Simulation summary

[PBEsol] SrZn2P in I-4m2, no. 119: density of states within about 0.2 eV of the Fermi level = 0.340 states/eV per atom, mean Fermi velocity = 5.691 10⁵ m/s, shear modulus (Hill average) = 23.72 GPa, Young's modulus (Hill average) = 62.61 GPa, elastic constant C11 = 89.54 GPa, elastic constant C12 = 46.59 GPa
[r2SCAN] Au2Ni3AgIn2 in C222, no. 21: volume = 15.4 Å³/atom